Calculated properties

Formula	Symmetry	Case	Method	Remark	net spin magnetisation per cell [μB]	Highest spin moment of any atom [μB]
O3SiZn	No. 44	N_O (site 4 of 4), dopant: N, 16.7%	r2SCAN	-	1	0.537
3C-CSi	-	Sb_Si, site fraction 1/16	PBE	doubtful	0.354	0.009
BN	No. 187	O_N (site 1 of 2), site fraction 1/18	rev-vdW-DF2	-	0.999	0.072
In2Ga3AlN6	P3m1	C substituting for N (site 6 of 6), 1 in 24	r2SCAN+D3(BJ)	doubtful: the moment doesn't fit the electron count, so bands are partly filled on this k-mesh	0.625	0.196
ordered Ge1.5Si1.5N4	No. 6	neutral V_Si (site 1 of 3), simulation box of 28 atoms	PBEsol	-	4	0.591
Ge2N4Si	No. 160	neutral V_Si (6-fold site), simulation box of 28 atoms	PBE	-	3.996	0.223
ordered In0.375Al0.625P	No. 8	Hg_Al (site 4 of 5), site fraction 1/10	PBE+D3(BJ)	doubtful	0.268	0.052
N3Sc2Y	No. 12	neutral V_Sc (site 1 of 2), simulation box of 24 atoms	PBE	doubtful: the moment doesn't fit the electron count, so bands are partly filled on this k-mesh	1.595	0.280
HgS2Te2Zn3	No. 156	I_Te (site 1 of 4), site fraction 1/12	LDA	doubtful	0.000	0.000
F2LuO2Y	No. 160	Se_F (next to 3 F, 1 Lu, 3 O and 3 Y), site fraction 1/8	PBE	-	1	0.694
HfO8TiZr2	No. 121	Nb_Hf, site fraction 1/5	r2SCAN+D3(BJ)	-	1	0.531
CoO3Zn	No. 148	Ga_Zn, site fraction 1/8	PBEsol	-	7	0.650
Ga3InSe2Te2	No. 156	Cl_Te (next to 3 Ga), site fraction 1/8	PBE+D3(BJ)	doubtful: the moment doesn't fit the electron count, so bands are partly filled on this k-mesh	0.556	0.047
CsI6RbSn	No. 216	Al_Sn, site fraction 1/4	PBEsol	doubtful	0.414	0.029
CdHg2S3	No. 156	Li_Cd, site fraction 1/4	HSE06	doubtful	0.498	0.035
rhombohedral B4C	R-3m	N substituting for C (2-fold site), 1 in 12	PBEsol	-	1	0.303
ordered Cd0.25Zn0.75Te	No. 156	neutral V_Zn (site 2 of 3), simulation box of 32 atoms	PBE	-	0.000	0.000
MgZnSe2	P3m1	neutral Mg vacancy (site 3 of 3), 36-atom cell	PBE	doubtful: the moment doesn't fit the electron count, so bands are partly filled on this k-mesh	1.752	0.268
GaAl3N4	P3m1	C substituting for N (site 4 of 4), under +3% of biaxial strain in the (0001) plane, 25% C	PBEsol	doubtful	0.234	0.133
ordered Sr0.5Ba0.5F2	No. 123	neutral V_F, simulation box of 24 atoms	PBEsol	-	1	0.028
rock-salt ClLi	No. 225	neutral H_i, simulation box of 32 atoms	PBE	-	1	0.312
BeF2	P6222	Ga substituting for Be, 1 in 9	PBE	-	1	0.329
CoNa2O4Sn	No. 12	neutral V_Co, simulation box of 32 atoms	PBE	-	9	2.569
Cs2F6Mn	No. 225	neutral V_F, simulation box of 36 atoms	PBEsol	-	13	3.488